Computed values

When Fe2PdPt (space group P3m1) (on the lattice of Fe2PdNi) is calculated with DFT (PBEsol), the mean NN distance is 2.503 Å and the mean distance d_avg of the 12 nearest atoms from the Pt site is 2.619 Å.

When monoclinic TiPtS4 (space group P2/m) is calculated with r2SCAN meta-GGA (remark: doubtful), the CBM effective mass is 0.46 m_e.

We ran rev-vdW-DF2 on monoclinic SnReSe2Te2 (space group Pm) (at 3 GPa) and found that its theoretical VBM–CBM gap is 0.0 eV.

When SnGeO2 (space group Cmc21) is calculated with vdW-DF-cx, the CBM effective mass is 0.32 m_e.

We ran r²SCAN+rVV10 on hexagonal YSeH (space group P-6m2) and found that its atomic volume is 17 Å³/atom.

We ran r2SCAN meta-GGA on monoclinic ordered Ge0.375Si0.625 (space group Cm) (+1.5% biaxial strain in the (100) plane) and found that its E_strain is 5.257 meV atom⁻¹ and its average in-plane stress (tensile positive) is 2.620 GPa.

When orthorhombic Fe2Co3Pt (space group Cmmm) (-3% biaxial strain in the (001) plane, other dimensions held) is calculated with DFT (PBE), the magnetic moment is 1.8 Bohr magnetons per atom.

We ran PET-OMat-S (machine-learned potential) on trigonal Al2Cu (space group P-3m1) (+3% biaxial strain in the (11-20) plane) (remark: without LO-TO splitting) and found that its highest optical phonon frequency at Γ is 314 1/cm.

We ran PBE+D3(BJ) on trigonal AgAuBr2 (space group P3m1) (at 1 GPa) and found that its relative volume change is -3.900 %.

When monoclinic Ga2O3 (+2.25% shear strain between [001] and [010]) is calculated with DFT (PBEsol), the E_strain is 0.755 meV atom⁻¹ and the shear stress τ is 1.020 GPa.

When zinc-blende SiGe (space group F-43m) (+2.4% biaxial strain in the (110) plane) is calculated with Tersoff (force field), the E_strain is 13.87 meV atom⁻¹ and the average in-plane stress (tensile positive) is 4.187 GPa.

When monoclinic HfSiN2O (space group Cc) is calculated with DFT-LDA, the formation enthalpy is -2.2 eV atom⁻¹.

When tetragonal ordered Sn0.1Si0.4Ge0.5 (space group I-4) is calculated with GFN1-xTB (tight binding) (remark: doubtful), the CBM effective mass is 0.32 m_e.

We ran DFT-LDA on B2 MgSc (space group Pm-3m) (+1% uniaxial strain along [110]) (remark: without LO-TO splitting) and found that its highest optical phonon frequency at Γ is 279 1/cm.

When tetragonal Cd3STe2 (space group I-4m2) is calculated with DFT (PBE), the cell length a is 4.520 Å, the length of lattice vector c is 18.96 Å, the D_calc is 5.355 g/cm3, the mean NN distance is 2.727 Å, the shortest S–X distance (X in the first shell) is 2.625 Å and the maximum first-shell bond length around sulfur is 2.625 Å.

When an isolated sheet of ordered In0.5Ga0.5Se (+2% biaxial strain in its plane) is calculated with DFT (PBEsol), the mean NN distance is 2.528 Å, the z_max − z_min of the atomic positions is 5.202 Å, the shortest Ga–X distance (X in the first shell) is 2.475 Å and the maximum first-shell bond length around gallium is 2.511 Å.

When tetragonal CuZnS2 (space group P-4m2) (+1% biaxial strain in the (110) plane) is calculated with SevenNet-l3i5 (machine-learned potential), the E_strain is 0.595 meV atom⁻¹ and the average in-plane stress (tensile positive) is 0.508 GPa.

When SnGe2N4 (space group Imma) (+2% biaxial strain in the (001) plane) is calculated with DFT (PBEsol), the atomic volume is 11 Å³/atom.

We ran LAK on orthorhombic ordered In0.8Ga0.2P (space group Imm2) (-3.6% uniaxial strain along [001], other dimensions held) and found that its CBM effective mass is 0.15 m_e.

When monoclinic In2Al2N3As (space group Cm) (-1.2% uniaxial strain along [010]) is calculated with PET-OMAD-S (machine-learned potential), the atomic volume is 15 Å³/atom.

We ran r2SCAN meta-GGA on Ga2AlSbAs2 (space group P3m1) and found that its min. optical phonon freq. at Γ (imag. as negative) is 49.89 1/cm.

When 2H-GaAs is calculated with DFT (PBEsol), the theoretical VBM–CBM gap is 0.4 eV. Experimentally, GaAs (phase not stated) has a band gap of 1.43 eV (near room temperature).

We ran MACE-MPA-0 (machine-learned potential) on monoclinic Zn4GeS6 (space group Cc) and found that its formation enthalpy is -0.6 eV atom⁻¹.

We ran rSCAN on Y2HfTiO7 (space group Cm) (remark: doubtful: it includes the strain energy of another functional's geometry) and found that its formation enthalpy is -3.7 eV atom⁻¹.

When triclinic Na4CuPdF8 (space group P-1) (+0.8% biaxial strain in the (100) plane) is calculated with r2SCAN meta-GGA, the maximum local spin moment is 0.764 μ_B.

We ran HSE06 hybrid DFT on PbTi2SnO6 (space group P4/mmm) and found that its theoretical E_g^dir is 2.340 eV.

When KLiTa2O6 (space group Pmm2) is calculated with LAK (remark: doubtful: it includes the strain energy of another functional's geometry), the formation enthalpy is -3.0 eV atom⁻¹.

We ran PET-OMat-S (machine-learned potential) on TiCrN2 (space group R-3m) and found that its atomic volume is 9 Å³/atom.

We ran PET-OMAD-S (machine-learned potential) on orthorhombic MgHg2Se3 (space group Immm) and found that its Hill shear modulus is 20.34 GPa and its E_Hill is 55.19 GPa.

We ran DFT (PBE) on cubic BaSrTi2O6 (space group Fm-3m) and found that its theoretical VBM–CBM gap is 1.8 eV. In experiments on Ba0.5Sr0.5TiO3 (alloy, Pm-3m), the optical gap is 3.05 eV (film, spin-coated at 5500 rpm on Si(100), annealed 850 C, reflectance Tauc plot).

When Cu is calculated with EAM (force field), the longitudinal sound speed in the polycrystalline material is 4.753 km s⁻¹, the polycrystalline shear wave velocity is 2.318 km s⁻¹ and the Debye temperature derived from elastic moduli is 340.4 K. In the lab, it shows a longitudinal speed of sound of 4.66 km/s (ultrasonic), a transverse speed of sound of 2260 m/s (mean value) and a Debye temperature of 315 K (3-layer polytype, calorimetric, Debye curve matched to heat capacity at half of 3R).

We ran DFT (PBEsol) on tetragonal Hf2RuNi (space group P4/mmm) and found that its atomic volume is 16 Å³/atom.